[r²SCAN+rVV10] kagome CsTi3Bi5: magnetic moment per atom = 0.00 μ_B/atom
[DFT-r2SCAN] orthorhombic intermetallic MgTlBi (space group Pnma): magnetic moment per atom = 0.00 μ_B/atom
[DFT-r2SCAN] monoclinic indium tin tantalum oxide InSn2TaO8 (space group C2/c): magnetic moment per atom = 0.00 μ_B/atom
[DFT-r2SCAN] cubic rubidium sodium magnesium hydride RbNaMg2H6 (space group Fm-3m): magnetic moment per atom = 0.00 μ_B/atom
[r²SCAN+rVV10] orthorhombic intermetallic BaPd2 (space group Imma): magnetic moment per atom = 0.00 μ_B/atom
[DFT-r2SCAN] Rb5TeCl3 (space group R3m): magnetic moment per atom = 0.00 μ_B/atom
[DFT-PBEsol] trigonal chromium technetium ruthenium germanide Cr3TcRu5Ge3 (space group P3m1) (remark: the magnetic order is undecided): magnetic moment per atom = 0.00 μ_B/atom
[DFT-PBE] orthorhombic intermetallic Rh3Ir (space group Pmma): magnetic moment per atom = 0.00 μ_B/atom
[DFT-PBE] CuAl4Sb3Te2 (space group C2): magnetic moment per atom = 0.00 μ_B/atom
[DFT-r2SCAN] tetragonal sodium platinum oxide Na2Pt2O3 (space group I4_1/amd): magnetic moment per atom = 0.00 μ_B/atom
[DFT-r2SCAN] CsCl-type MgRh: magnetic moment per atom = 0.00 μ_B/atom
[r²SCAN+rVV10] orthorhombic cesium yttrium zinc telluride CsYZnTe3 (space group Cmcm): magnetic moment per atom = 0.00 μ_B/atom
[r²SCAN+rVV10] trigonal lead copper iodide PbCuI3 (space group P-3m1): magnetic moment per atom = 0.00 μ_B/atom
[DFT-PBE] ScO (space group Fm-3m): magnetic moment per atom = 0.00 μ_B/atom
[r²SCAN+rVV10] tetragonal cesium lithium cadmium sulfide CsLiCdS2 (space group I-4m2): magnetic moment per atom = 0.00 μ_B/atom
[DFT-r2SCAN] orthorhombic barium bismuth scandium oxide Ba2BiScO5 (space group Ima2): magnetic moment per atom = 0.00 μ_B/atom
[DFT-r2SCAN] monoclinic rubidium lithium fluoride RbLiF2 (space group C2/c): magnetic moment per atom = 0.00 μ_B/atom
[DFT-r2SCAN] ZrGeO4 (space group I41/amd): magnetic moment per atom = 0.00 μ_B/atom
[DFT-PBEsol] hexagonal titanium tungsten aluminum carbide Ti2W4Al2C5 (space group P-6m2): magnetic moment per atom = 0.00 μ_B/atom
[r²SCAN+rVV10] orthorhombic SrBr2 (strontium bromide) (space group Pnma): magnetic moment per atom = 0.00 μ_B/atom
[r²SCAN+rVV10] tetragonal calcium ruthenium silicide CaRuSi (space group P4/nmm): magnetic moment per atom = 0.00 μ_B/atom
[DFT-PBE] orthorhombic intermetallic BaCaSn2 (space group Pmmn): magnetic moment per atom = 0.00 μ_B/atom
[DFT-HSE06] chalcopyrite copper indium telluride: magnetic moment per atom = 0.00 μ_B/atom
[DFT-r2SCAN] cubic niobium silicide Nb3Si (space group Pm-3m): magnetic moment per atom = 0.00 μ_B/atom